Computed values

zinc-blende BAs, H(As), charge state -1, 1 unpaired electron, off-center H, free-carrier scattering neglected | r²SCAN + T-matrix and Boltzmann transport (remark: this method missed its lab check on dopants that give free carriers; leaves out scattering by the defect's spin or reorientation) | n_defect for a 10% reduction in κ_L at room temperature: 3.3e+17 cm^-3 | n_defect for a 50% reduction in κ_L at room temperature: 3.3e+18 cm^-3
4H-SiC (P6_3mc), Co(Si), polytype 4H, site Si_h, q = +1, carrier scattering excluded, direction-averaged | PBEsol (partly with r²SCAN force constants) + T-matrix and Boltzmann transport (remark: the same calculation in r2SCAN missed its lab check on dopants that give free carriers; the defect's scattering is probably a little low; from a small supercell, whose images affect the defect strongly) | n_defect for a 10% reduction in κ_L at room temperature: 6.2e+18 cm^-3 | n_defect for a 50% reduction in κ_L at room temperature: 1.1e+20 cm^-3
wurtzite AlN (P63mc), Pt on Al's site, charge -3, Pt relaxed off the site, no free-carrier scattering, averaged over directions | r²SCAN + T-matrix and Boltzmann transport (remark: this method missed its lab check on dopants that give free carriers; the defect's scattering is probably a little low) | n_defect for a 10% reduction in κ_L at room temperature: 9.9e+17 cm^-3 | n_defect for a 50% reduction in κ_L at room temperature: 2e+19 cm^-3